Within SCAN, PtAu (Cmmm, no. 65) (periodic 1/1 multilayer) is found to have a density of electronic states g(E) within roughly 0.4 eV on either side of the Fermi level of 0.587 states/eV per atom.
Within DFT (r2SCAN), AgPt (P4/mmm, no. 123) (periodic 1/1 multilayer) (remark: doubtful) is found to have a density of electronic states g(E) within roughly 0.4 eV on either side of the Fermi level of 0.631 states/eV per atom.
NbWS4 (P-6m2, no. 187) was studied in PBE+D3(BJ) (remark: doubtful), where its density of electronic states g(E) within roughly 0.4 eV on either side of the Fermi level equals 0.359 states/eV per atom.
Within DFT (PBE), CoB (Cmcm, no. 63) is found to have a density of electronic states g(E) within roughly 0.4 eV on either side of the Fermi level of 0.468 states/eV per atom.